Calculated properties

Formula; System; Theory; Remark; Stable charge state across the 4H-SiC band gap [e]
Si dangling bond (backed by three C) with added O near the interface of nitrided SiO2 on the polar faces of 4H-SiC; 0.7 Å inside 4H-SiC at interface 1 with nitrided SiO2 (Si face, (0001)); r2SCAN meta-GGA; "one site in one model; shallow levels aren't counted; a lower structure may be missing; the passivant also bonds to other atoms"; -1